Simulation summary

When the reaction Ru(tmm)(CO)3 → Ru(tmm)(CO)2* + CO (Ru(tmm)(CO)3 = tricarbonyl(trimethylenemethane)ruthenium) at a full inhibitor layer of aniline (bound by aniline + OH* → C6H6N* + H2O; 4.2 per nm²) on amorphous HfO2 with 6.7 OH per nm² (1.19 nm² cell, gas at 10 Pa) is calculated with transition-state theory on ωB97M-V//r2SCAN+rVV10 (remark: not checked against measurements; a surface atom is drawn up, over an unknown barrier; from a constrained structure, not a true saddle; one patch of a glass that a learned potential made; the final products' energy is unknown; with estimated vibrations), the common logarithm of the net per-site reaction rate in s⁻¹ at 150 °C, competition from other reactions ignored is -34.2, the common logarithm of the net per-site reaction rate in s⁻¹ at 250 °C, competition from other reactions ignored is -27.8 and the common logarithm of the net per-site reaction rate in s⁻¹ at 350 °C, competition from other reactions ignored is -23.4.
When the reaction N-H* + Ru(EtCp)2 → N-Ru(EtCp)* + EtCpH (Ru(EtCp)2 = bis(ethylcyclopentadienyl)ruthenium) at a full inhibitor layer of butylamine (bound by BuNH2 → C4H11N*; 1.7 per nm²), less one molecule per cell, on a-Si3N4 with 4.3 NH2/nm² and 4.3 NH/nm² (1.16 nm² supercell, gas pressure 10 Pa) is calculated with transition-state theory on ωB97M-V//r2SCAN+rVV10 (remark: not checked against measurements; an unconfirmed saddle; its edge-sharing tetrahedra may be unusually reactive; one patch of a glass that a learned potential made; the separated products may be too high; the slab has a lower form; with estimated vibrations), the common logarithm of the net per-site reaction rate in s⁻¹ at 150 °C, competition from other reactions ignored is -24.0, the common logarithm of the net per-site reaction rate in s⁻¹ at 250 °C, competition from other reactions ignored is -19.7 and the common logarithm of the net per-site reaction rate in s⁻¹ at 350 °C, competition from other reactions ignored is -16.8.
We ran transition-state theory on optB88-vdW//r2SCAN+rVV10 on the reaction Ru(C6H6)(chd) → C12H13Ru* + H* (by C-H scission; Ru(C6H6)(chd) = (benzene)(1,3-cyclohexadiene)ruthenium) at a full inhibitor layer of aniline (bound by aniline → C6H6N* + ½ H2; 1.9 per nm²), less one molecule per cell, on bare Ru(0001) (1.57 nm² cell, gas at 10 Pa) (remark: not checked against measurements; an unconfirmed saddle; assumes that the H is carried off; with estimated vibrations) and found that its common logarithm of the net per-site reaction rate in s⁻¹ at 150 °C, competition from other reactions ignored is 4.2, its common logarithm of the net per-site reaction rate in s⁻¹ at 250 °C, competition from other reactions ignored is 4.2 and its common logarithm of the net per-site reaction rate in s⁻¹ at 350 °C, competition from other reactions ignored is 4.1.
When the reaction Ru(tmm)(CO)3 → Ru(tmm)(CO)2* + CO (Ru(tmm)(CO)3 = tricarbonyl(trimethylenemethane)ruthenium) on Cl-terminated α-cristobalite SiO2(101) (4.9 Cl/nm²) (1.63 nm² supercell, gas pressure 10 Pa) is calculated with transition-state theory on optB88-vdW//r2SCAN+rVV10 (remark: r2SCAN+rVV10 missed its lab check on sticking probabilities), the common logarithm of the net per-site reaction rate in s⁻¹ at 150 °C, competition from other reactions ignored is -13.4, the common logarithm of the net per-site reaction rate in s⁻¹ at 250 °C, competition from other reactions ignored is -10.6, the common logarithm of the net per-site reaction rate in s⁻¹ at 350 °C, competition from other reactions ignored is -8.7 and the common logarithm of the net per-site reaction rate in s⁻¹ at 450 °C, competition from other reactions ignored is -7.4.
We ran transition-state theory on optB88-vdW//r2SCAN+rVV10 on the reaction C4H9S* + H2 → BuSH + H* at a full inhibitor layer of butanethiol (bound by BuSH → C4H9S* + ½ H2; 6.1 per nm²) on clean (111) facet of Cu (1.48 nm² supercell, gas pressure 10 Pa) (remark: r2SCAN+rVV10 missed its lab check on layers' densities and losses; a higher saddle may lie on the way) and found that its common logarithm of the net per-site reaction rate in s⁻¹ at 150 °C, competition from other reactions ignored is -12.2, its common logarithm of the net per-site reaction rate in s⁻¹ at 250 °C, competition from other reactions ignored is -8.6, its common logarithm of the net per-site reaction rate in s⁻¹ at 350 °C, competition from other reactions ignored is -6.5 and its common logarithm of the net per-site reaction rate in s⁻¹ at 450 °C, competition from other reactions ignored is -5.1.
We ran transition-state theory on optB88-vdW//r2SCAN+rVV10 on the reaction HfCpCl3 → Hf(C5H5)Cl2* + Cl* (HfCpCl3 = trichloro(cyclopentadienyl)hafnium) at a full inhibitor layer of butanethiol (bound by BuSH → C4H9* + S* + ½ H2; 2.7 per nm²) on bare W(110) (1.48 nm² cell, gas at 10 Pa) (remark: not checked against measurements; no saddle was found; the inhibitors move aside, over an unknown barrier; the product can fall back, so it assumes a further step that takes 1 s; the products lie above the transition state; with estimated vibrations) and found that its common logarithm of the net per-site reaction rate in s⁻¹ at 150 °C, competition from other reactions ignored is -14.5, its common logarithm of the net per-site reaction rate in s⁻¹ at 250 °C, competition from other reactions ignored is -14.6 and its common logarithm of the net per-site reaction rate in s⁻¹ at 350 °C, competition from other reactions ignored is -14.6.
We ran transition-state theory on rev-vdW-DF2//r2SCAN+rVV10 on the reaction CHO2* → H* + CO2 at a full inhibitor layer of HCOOH (bound by HCOOH → CHO2* + ½ H2; 5.6 per nm²) on clean (100)-oriented TiN surface (1.78 nm² supercell) (remark: r2SCAN+rVV10 missed its lab check on layers' densities and losses; a higher saddle may lie on the way) and found that its common logarithm of the net per-site reaction rate in s⁻¹ at 150 °C, competition from other reactions ignored is -12.8, its common logarithm of the net per-site reaction rate in s⁻¹ at 250 °C, competition from other reactions ignored is -7.1, its common logarithm of the net per-site reaction rate in s⁻¹ at 350 °C, competition from other reactions ignored is -3.2 and its common logarithm of the net per-site reaction rate in s⁻¹ at 450 °C, competition from other reactions ignored is -0.5.
We ran transition-state theory on HSE06-D3(BJ)//r2SCAN+rVV10 on the reaction O-H* + Ru(tmm)(CO)3 → O-Ru(CO)3(tmm·H)* (Ru(tmm)(CO)3 = tricarbonyl(trimethylenemethane)ruthenium) on amorphous Al2O3 with 7.2 OH per nm² (1.11 nm² cell, gas at 10 Pa) (remark: r2SCAN+rVV10 missed its lab check on sticking probabilities; a lower path may exist; one patch of a glass that a learned potential made; the product can fall back, so it assumes a further step that takes 1 s; the slab has a lower form; with estimated vibrations) and found that its common logarithm of the net per-site reaction rate in s⁻¹ at 150 °C, competition from other reactions ignored is -10.8, its common logarithm of the net per-site reaction rate in s⁻¹ at 250 °C, competition from other reactions ignored is -11.4, its common logarithm of the net per-site reaction rate in s⁻¹ at 350 °C, competition from other reactions ignored is -11.8 and its common logarithm of the net per-site reaction rate in s⁻¹ at 450 °C, competition from other reactions ignored is -12.1.